Simulation summary

| Compound | Space group | Method | Mean Bader charge on titanium [e] | Mean Bader charge on aluminum [e] | Mean Bader charge on carbon [e] |
|---|---|---|---|---|---|
| hexagonal AlTi$_2$C | P6$_3$/mmc | r2SCAN | 1.42 | -0.82 | -2.02 |